According to DFT-HSE06, BeCu2S3SeSi in #7 has an average volume per atom of 18 A^3/atom.
According to r²SCAN+U, an oxygen interstitial in BaFe2O6Sr2 in #139 has an Eb of one added O atom of 0.83 eV, a relaxation volume Ω_rel of an interstitial oxygen atom of -2.8 Å^3, a change in total magnetization of the cell upon insertion of one O atom of 0.00 Bohr magnetons and a magnitude of ΔV on incorporation of one O atom of 2.8 Å^3.
At the DFT-HSE06 level, HfO8Zr3 in #111 shows a calculated Eg (direct) of 5.91 eV and a calculated band gap including spin-orbit coupling of 5.82 eV.
At the BEEF-vdW, on RPBE's structures level, the (0001) surface of MnIr3 in P63/mmc shows an O adsorption energy (BEEF-vdW) of 0.10 eV, an E_ads of CO (BEEF-vdW) of -2.00 eV and a BEEF-vdW adsorption energy of O relative to that of CO of 2.10 eV.